{"compound": "Ir1 Mn1 Zr1", "space_group": "Imma, #74", "system": "j: 1.15, double counting: fixed, bands: r2scan, kelvin: 600", "method": "r²SCAN+DMFT at 600 K with J = 1.15 eV and a fixed double counting", "resistivity's change with a tenth of the assumed scattering rate [%]": 6, "paramagnet's power factor at 600 K by DMFT [μW/(cm K²)]": 0.0, "paramagnet's electronic thermal conductivity at 600 K by DMFT [W/(m K)]": 11.9}
{"compound": "cubic perovskite SrCrO3", "system": "j: 0.2, double counting: following, bands: r2scan, kelvin: 600", "method": "r²SCAN+DMFT at 600 K with J = 0.2 eV", "resistivity's change with a tenth of the assumed scattering rate [%]": 59}
{"compound": "Co2 In1 Nd2", "space_group": "Cmmm, #65", "method": "r²SCAN+DMFT at 600 K with a fixed double counting", "resistivity's change with a tenth of the assumed scattering rate [%]": 76}
{"compound": "Fe3 Ga2 Mn3", "space_group": "Pmmm, #47", "method": "r²SCAN+DMFT at 600 K with a fixed double counting", "resistivity's change with a tenth of the assumed scattering rate [%]": 3, "paramagnet's power factor at 600 K by DMFT [μW/(cm K²)]": 0.0, "electrons' thermal conductivity at 600 K by DMFT [W/(m K)]": 10.1}
{"compound": "As2 O6 Rh1", "space_group": "P42/mnm, #136", "method": "r²SCAN+DMFT at 600 K", "resistivity's change with a tenth of the assumed scattering rate [%]": 89}
{"compound": "Li1 Mn1 N2", "space_group": "I-42d, #122", "method": "r²SCAN+DMFT at 600 K with a fixed double counting", "resistivity's change with a tenth of the assumed scattering rate [%]": 45, "paramagnet's electronic thermal conductivity at 600 K by DMFT [W/(m K)]": 9.3}
{"compound": "Fe1 Mn6 Rh1", "space_group": "P4/mmm, #123", "method": "r²SCAN+DMFT at 600 K with a fixed double counting", "resistivity's change with a tenth of the assumed scattering rate [%]": 4, "paramagnet's power factor at 600 K by DMFT [μW/(cm K²)]": 0.0, "paramagnet's electronic thermal conductivity at 600 K by DMFT [W/(m K)]": 12.3}
{"compound": "full-Heusler Co2MnSi", "system": "double counting: fixed, bands: r2scan, kelvin: 600", "method": "r²SCAN+DMFT at 600 K with a fixed double counting", "resistivity's change with a tenth of the assumed scattering rate [%]": 31, "paramagnet's power factor at 600 K by DMFT [μW/(cm K²)]": 3.7, "paramagnet's electronic thermal conductivity at 600 K by DMFT [W/(m K)]": 9.3}
{"compound": "B6 Mn2 Y1", "space_group": "Immm, #71", "method": "r²SCAN+DMFT at 600 K with a fixed double counting", "resistivity's change with a tenth of the assumed scattering rate [%]": 58}
{"compound": "Nb1 S1 V2", "space_group": "Cmcm, #63", "method": "r²SCAN+DMFT at 600 K with a fixed double counting", "resistivity's change with a tenth of the assumed scattering rate [%]": 83}
{"compound": "HfMn3", "space_group": "P3m1", "method": "r²SCAN+DMFT at 600 K with a fixed double counting", "resistivity's change with a tenth of the assumed scattering rate [%]": 10, "paramagnet's power factor at 600 K by DMFT [μW/(cm K²)]": 0.3, "paramagnet's electronic thermal conductivity at 600 K by DMFT [W/(m K)]": 11.2}
{"compound": "kagome Fe3Sn2", "method": "r²SCAN+DMFT at 600 K with a fixed double counting", "resistivity's change with a tenth of the assumed scattering rate [%]": 2, "paramagnet's electronic thermal conductivity at 600 K by DMFT [W/(m K)]": 7.3}
{"compound": "Al1 Fe3", "space_group": "Fm-3m, #225", "system": "j: 0.35, double counting: fixed, bands: r2scan, kelvin: 600", "method": "r²SCAN+DMFT at 600 K with J = 0.35 eV and a fixed double counting", "resistivity's change with a tenth of the assumed scattering rate [%]": 31, "paramagnet's electronic thermal conductivity at 600 K by DMFT [W/(m K)]": 9.0}
{"compound": "Co2 Fe1 Sc1", "space_group": "Fm-3m, #225", "system": "double counting: fixed, bands: r2scan, kelvin: 600", "method": "r²SCAN+DMFT at 600 K with a fixed double counting", "resistivity's change with a tenth of the assumed scattering rate [%]": 12, "paramagnet's power factor at 600 K by DMFT [μW/(cm K²)]": 0.5, "paramagnet's electronic thermal conductivity at 600 K by DMFT [W/(m K)]": 12.0}
{"compound": "Heusler Co2MnGa", "system": "j: 1.1, double counting: fixed, bands: r2scan, kelvin: 600", "method": "r²SCAN+DMFT at 600 K with J = 1.1 eV and a fixed double counting", "resistivity's change with a tenth of the assumed scattering rate [%]": 16, "paramagnet's power factor at 600 K by DMFT [μW/(cm K²)]": 1.2, "paramagnet's electronic thermal conductivity at 600 K by DMFT [W/(m K)]": 9.2}
{"compound": "B1 Fe1 Mn1", "space_group": "C2/m, #12", "method": "r²SCAN+DMFT at 600 K with a fixed double counting", "resistivity's change with a tenth of the assumed scattering rate [%]": 21, "paramagnet's power factor at 600 K by DMFT [μW/(cm K²)]": 0.0, "paramagnet's electronic thermal conductivity at 600 K by DMFT [W/(m K)]": 18.1}
{"compound": "Fe4 Ga1", "space_group": "I4/m, #87", "method": "r²SCAN+DMFT at 600 K with a fixed double counting", "resistivity's change with a tenth of the assumed scattering rate [%]": 5, "paramagnet's power factor at 600 K by DMFT [μW/(cm K²)]": 0.0, "electrons' thermal conductivity at 600 K by DMFT [W/(m K)]": 13.4}
{"compound": "Fe3 Mn1 Nb2", "space_group": "P63/mmc, #194", "method": "r²SCAN+DMFT at 600 K with a fixed double counting", "resistivity's change with a tenth of the assumed scattering rate [%]": 39, "paramagnet's electronic thermal conductivity at 600 K by DMFT [W/(m K)]": 18.9}
{"compound": "Fe2 Si1", "space_group": "P-3m1, #164", "system": "double counting: fixed, bands: r2scan, kelvin: 1200", "method": "r²SCAN+DMFT at 1200 K with a fixed double counting", "resistivity's change with a tenth of the assumed scattering rate [%]": 14, "paramagnet's power factor at 1200 K by DMFT [μW/(cm K²)]": 5.9, "paramagnet's electronic thermal conductivity at 1200 K by DMFT [W/(m K)]": 12.5}
{"compound": "Fe11Si5", "space_group": "Pm-3m", "method": "r²SCAN+DMFT at 600 K with a fixed double counting", "resistivity's change with a tenth of the assumed scattering rate [%]": 5, "paramagnet's power factor at 600 K by DMFT [μW/(cm K²)]": 2.3, "electrons' thermal conductivity at 600 K by DMFT [W/(m K)]": 6.43}
{"compound": "Fe7Ni3", "space_group": "C2/m", "method": "r²SCAN+DMFT at 600 K with a fixed double counting", "resistivity's change with a tenth of the assumed scattering rate [%]": 8, "paramagnet's power factor at 600 K by DMFT [μW/(cm K²)]": 0.0, "paramagnet's electronic thermal conductivity at 600 K by DMFT [W/(m K)]": 18.4}
{"compound": "antiperovskite Co3SnC", "method": "r²SCAN+DMFT at 600 K with a fixed double counting", "resistivity's change with a tenth of the assumed scattering rate [%]": 69}
{"compound": "Mn3Ru", "space_group": "Cmcm", "method": "r²SCAN+DMFT at 600 K with a fixed double counting", "resistivity's change with a tenth of the assumed scattering rate [%]": 3, "paramagnet's power factor at 600 K by DMFT [μW/(cm K²)]": 0.0, "paramagnet's electronic thermal conductivity at 600 K by DMFT [W/(m K)]": 13.8}
{"compound": "Co2VAl", "space_group": "Fm-3m", "system": "double counting: fixed, bands: pbesol, kelvin: 600", "method": "PBEsol+DMFT at 600 K with a fixed double counting", "resistivity's change with a tenth of the assumed scattering rate [%]": 37, "paramagnet's power factor at 600 K by DMFT [μW/(cm K²)]": 10.0, "paramagnet's electronic thermal conductivity at 600 K by DMFT [W/(m K)]": 10.5}